SevenNet-l3i5 (machine-learned potential) run on LiSi2P3 (Imm2) finished: volume = 19 Å³ per atom